DFT results

Crystal & Case & Theory & Remark & Core-level Si 2p3/2 binding-energy shift (relative to Si bonded to 2 H and 2 N in gaseous SiH2(NEt2)2) [eV] \\
\hline
dehydrated amorphous SiO2 surface exposing strained silicon atoms and bearing 1.4 free OH groups per square nanometer & Si atom (in C4H12NSi; bonded to 2 H and N, and to O of the surface) of reacted SiH2(NEt2)2 (split into C4H12NSi (on O) and C4H10N (on Si)), coverage 0.69 per nm² & HSE06 ΔSCF on r2SCAN+rVV10 geometries & not checked against measurements; one small patch, and a learned potential made the glass; the surface is metastable, as it has a lower form; other products may be lower & 1.11 \\